Calculated properties

Task: estimate the a learned potential, harmonic, on a structure that the potential relaxed and DFT didn't result for β-yttrium disilicate (element: Y).
Answer: wavenumber of the lowest-lying q = 0 optical phonon computed with an ML potential (negative for an unstable mode) 116 cm-1, ω_max(Γ) (MLIP, no LO-TO splitting) 1100 cm-1, lowest phonon frequency at cell-doubling wavevectors from a machine-learning potential (negative if imaginary) 63 cm-1, wavenumber of the largest imaginary mode from a machine-learned force field (written as negative, 0 if absent) 0 cm-1, highest phonon wavenumber calculated with a machine-learning force field 1175 cm-1 and average phonon frequency from a machine-learning interatomic potential 460 cm-1

Task: estimate the r2SCAN result for Pd2AuIn (space group I4/mmm, #139).
Answer: room-temperature resistivity 4.2 μΩ cm

Task: estimate the r²SCAN+rVV10 result for LiCu5Be(BF4)F12 (space group P1, #1).
Answer: magnetic moment 0.00 μB/atom

Task: estimate the r2SCAN result for Rb2SiH6 (space group Fm-3m, #225).
Answer: mass density 2.55 g/cm³, signed distance to the hull of all other phases (positive above) -53 meV atom⁻¹ and cohesive energy 2.50 eV per atom

Measurements on NbC (Fm-3m) find a superconducting temperature of 10 K (half of normal resistance lost).
Q: What does isotropic Eliashberg theory in PBEsol give for NbC (niobium carbide) (space group P63/mmc, #194)?
A: The superconducting Tc within the isotropic approximation to Eliashberg theory is 1.5 K.

Task: estimate the r²SCAN+rVV10 result for Cs2Hg3Se4 (space group Ibam, #72).
Answer: effective hole mass mh* along the direction of largest mass 5.73 m_e, energy separation to the next band at the valence band maximum 0.06 eV, closest approach in energy of the next band to the lowest conduction band in the vicinity of the CBM 0.64 eV, minimum energy spacing between the highest and second-highest valence bands near the band edge 0.00 eV, magnitude of the exchange splitting of the conduction band edge 0.00 eV and splitting between the spin-up and spin-down valence band maxima 0.00 eV

Task: estimate the r2SCAN result for Zr2TiGeO8 (space group Cmmm, #65).
Answer: atomic volume 11.4 Å3/atom

Task: estimate the r²SCAN, of the electrons alone, at long wavelengths result for γ-lithium metaborate.
Answer: index of refraction (n) 1.677 and birefringence Δn 0.019